- SiH3(NMe2) adsorbed on hydroxylated monoclinic HfO2(001), with 7.6 bridging OH per nm², coverage 0.95 per nm², intact: r²SCAN+rVV10 (remark: partly dissociated, with a bond stretched by over 18%) shortest bond length between an N atom of the adsorbate and an Hf atom of the surface 2.32 Å, shortest bond length between an Si atom of the adsorbate and an O atom of the surface 1.73 Å, largest Si-N bond length change upon adsorption 0.311 Å, largest Si-H bond length change upon adsorption 0.070 Å, largest C-N bond length change upon adsorption 0.028 Å